Simulation summary

[HISS] Sn on In's site with added F near the interface of amorphous HfO2 on amorphous In2O3, 6.6 Å into the amorphous In2O3 from interface 1 (remark: one site in one model; a metastable level in HSE06; the glass itself may hold the carrier; the passivant doesn't stay bonded at the defect; includes a wider rearrangement of the stack; involves a charge at which the stack's own anions bond to each other; the same calculation in HSE06 missed its lab check): transition level above valence band of amorphous In2O3 (+2/+1) = 2.88 eV